Task: estimate the r²SCAN-D4/SMD//B3LYP-D4 result for the aqueous cleavage of the Ge-N bond of Ge(OH)3-NHGeH3 (a cluster model of germanium oxynitride) by acid hydrolysis with H3O⁺ (3 further explicit waters, etchant at 1 mol/L, associative path) (remark: this method missed its lab check).
Answer: reactant-complex free energy at 25 °C, referenced to the free reactants -13.3 kJ/mol, activation free energy from the separated reactants to the first transition state (Ge–O bond formation) at 25 °C -0.3 kJ/mol, relative free energy ΔG of the adduct IM1 at 25 °C (separated reactants taken as zero) -18.5 kJ/mol, Gibbs energy ΔG of the 2nd intermediate (addition complex) relative to the infinitely separated reactants at 25 °C -5.4 kJ/mol, ΔG of TS3 vs. separated reactants (Ge-N bond breaking, 2 H transfers, 25 °C) 22.9 kJ/mol and product-complex free energy at 25 °C, referenced to the free reactants -45.6 kJ/mol